Calculated properties

Task: estimate the r2SCAN result for NbTi2N3 in Immm.
Answer: imaginary part of the interband dielectric function at 3 eV 2.3 and imaginary part of the interband dielectric function at 5 eV 5.5